Crystal  Case  Functional  Remark  Result
a free-standing (-111) film of 6 cation layers cut from monoclinic (P21/c) ZrO2  with 2 H2O taken up on each face, doped with 2 Al for Zr and 1 O vacancy per 44 Å² cell, dopants in the second cation layer  r2SCAN on r2SCAN+rVV10 geometries  not checked against measurements; sensitive to the arrangement of H  change in vacuum-level offset upon doping (face nearer the dopants minus far face) -0.33 eV
freestanding (111)-oriented ZrO₂ thin film 6 cation layers thick, cut from the ferroelectric orthorhombic Pca2_1 phase  c-polarized, +P face with 1 extra OH⁻ and −P face with 1 extra H⁺, doped 2 Y for Zr with 1 O vacancy per 46 Å² cell, dopants at the −P surface  LDA on r2SCAN+rVV10 geometries  not checked against measurements; includes a lasting rearrangement of the host; sensitive to the arrangement of H  E_vac offset change vs. undoped film (P+ face minus P− face) 0.67 eV
a free-standing (101) film of 6 cation layers cut from tetragonal (P42/nmc) HfO2  indexed on a 3.6 × 3.6 × 5.2 Å cell, with 2 H2O taken up on each face, doped with 2 Al for Hf and 1 O vacancy per 45 Å² cell, dopants in the second cation layer at the face with the lower vacuum level before doping  r2SCAN on r2SCAN+rVV10 geometries  not checked against measurements; includes the doped film's leaving its phase; sensitive to the arrangement of H  doping-induced shift in the vacuum-level offset (high-E_vac side minus low-E_vac side, as assigned before doping) 2.58 eV
a free-standing (100) film of 6 cation layers cut from polar orthorhombic (Pca21) Hf0.5Zr0.5O2  polar axis c, Hf and Zr in alternate planes, 1×2 cell, bare, doped with 2 Lu for Hf and 1 O vacancy per 51 Å² cell, dopants in the middle layers  r2SCAN on r2SCAN+rVV10 geometries  not checked against measurements; includes a rearrangement of a face; its sign can depend on which middle layer the dopants took  doping-induced shift in the vacuum-level offset (high-E_vac side minus low-E_vac side, as assigned before doping) -0.38 eV